Calculated properties

Calculations on a 2D form of CrNbSe₄ (Pmn2₁) (1 monolayer) with rev-vdW-DF2 yield an average nearest-neighbor distance of 2.513 angstrom, a thickness d from the bottommost to the topmost atom of 3.263 angstrom, a unit-cell parameter a of 3.462 angstrom and a lattice parameter b of 5.890 angstrom.

Calculations on the (101) surface plane of tetragonal Zr₂Fe (4.2 Å thin film) with r²SCAN yield an average nearest-neighbor distance of 2.437 angstrom, a film thickness (nucleus to nucleus) of 2.631 angstrom and a shortest interatomic distance of 2.380 angstrom.

With r²SCAN, we obtain for the (11-20) surface plane of NaYbS₂ (R-3m) (5.8 Å thin film) an average nearest-neighbor distance of 2.639 angstrom, a film thickness (nucleus to nucleus) of 3.953 angstrom and a shortest interatomic distance of 2.544 angstrom.

Calculations on the (100) surface plane of orthorhombic NiSi (Pnma) (7.8 Å thin film) with GGA-PBE yield an average nearest-neighbor distance of 2.282 angstrom, a film thickness (nucleus to nucleus) of 6.849 angstrom and a shortest interatomic distance of 2.245 angstrom.

Calculations on a 2D form of 2H-WSSe (2-layer-thick film) with PBE+D3(BJ) yield an average nearest-neighbor distance of 2.454 angstrom, a thickness d from the bottommost to the topmost atom of 9.513 angstrom and an average interlayer spacing of 6.250 angstrom.

Calculations on the (001) surface plane of NaCl-type BaO (14.0 Å thin film) with GGA-PBEsol yield an average nearest-neighbor distance of 2.654 angstrom, a film thickness (nucleus to nucleus) of 11.01 angstrom and a shortest interatomic distance of 2.596 angstrom.

Calculations on the (11-20) surface plane of Si₂CGe (P3m1) (5.3 Å thin film) with GGA-PBE yield an average nearest-neighbor distance of 1.995 angstrom, a film thickness (nucleus to nucleus) of 4.431 angstrom and a shortest interatomic distance of 1.793 angstrom.

With GGA-PBE, we obtain for the (100) surface plane of Sr₂HfTiO₆ (I4/m) (11.3 Å thin film) an average nearest-neighbor distance of 2.053 angstrom, a film thickness (nucleus to nucleus) of 10.49 angstrom and a shortest interatomic distance of 1.770 angstrom.

Calculations on a 2D form of AlPN₂ (C2/m) (1 monolayer) with rev-vdW-DF2 yield an average nearest-neighbor distance of 1.715 angstrom, a thickness d from the bottommost to the topmost atom of 3.553 angstrom, a unit-cell parameter a of 2.901 angstrom and a lattice parameter b of 5.176 angstrom.

Calculations on the (100) surface plane of FeTeSe (Pmn2₁) (3.7 Å thin film) with GGA-PBEsol (remark: doubtful) yield an average nearest-neighbor distance of 2.289 angstrom, a film thickness (nucleus to nucleus) of 2.556 angstrom and a shortest interatomic distance of 2.236 angstrom.

With GGA-PBEsol, we obtain for the (010) surface plane of AlIn₅As₆ (Cm) (19.2 Å thin film) an average nearest-neighbor distance of 2.559 angstrom, a film thickness (nucleus to nucleus) of 17.70 angstrom and a shortest interatomic distance of 2.463 angstrom.

With PBE+D3(BJ), we obtain for a 2D form of BiSbSe₂Te (P2/m) (2-layer-thick film) an average nearest-neighbor distance of 2.885 angstrom, a thickness d from the bottommost to the topmost atom of 16.91 angstrom and an average interlayer spacing of 9.648 angstrom.